Calculated properties

Within ωB97M-V//ωB97X-D3(BJ), the gas-phase dissociation CrO2(OH)2⁻ → CrO2(OH)⁻ + OH (remark: not checked against measurements; unsure, as CCSD(T) disagrees; the double hybrid and the other functionals disagree) is found to have a dissociation energy at 0 K of 3.39 eV.